Simulation summary

Y₃Sc₂SiTe₅ (C2/m, No. 12), (010) in-plane biaxial strain of +1.6%, no out-of-plane cell relaxation; r²SCAN+D3(BJ); electronic DOS in a window of about ±0.4 eV centered on the Fermi energy: 0.312 states/eV per atom; energy relative to the unstrained structure: 6.639 meV per atom; mean in-plane stress (negative in compression): 2.167 GPa
YMn₂SnSi (I4mm, No. 107); PBEsol; electronic DOS in a window of about ±0.4 eV centered on the Fermi energy: 0.569 states/eV per atom; maximum atom-resolved spin moment: 2.178 μB
TaNbZn₄Tl₂ (P4/mmm, No. 123), (110) in-plane biaxial strain of +0.5%; r2SCAN; electronic DOS in a window of about ±0.4 eV centered on the Fermi energy: 0.266 states/eV per atom; energy relative to the unstrained structure: 0.528 meV per atom; mean in-plane stress (negative in compression): 1.137 GPa
Mg₃PbH₂ (Cmcm, No. 63); PBEsol; electronic DOS in a window of about ±0.4 eV centered on the Fermi energy: 0.126 states/eV per atom; shear modulus (VRH average): 21.33 GPa; E_VRH: 55.64 GPa; Poisson's ratio (Voigt–Reuss–Hill average): 0.304; longitudinal acoustic velocity (polycrystalline average): 3.939 km/s; v_t (polycrystal): 2.090 km/s